formula	space group	system	theory	remark	energy relative to the R32 order with 67% unlike pairs [meV/atom]
VW2N3	R32	R32 ordered phase, 58% dissimilar pairs	DFT-PBE	doubtful: it includes the strain energy of another functional's geometry	7.930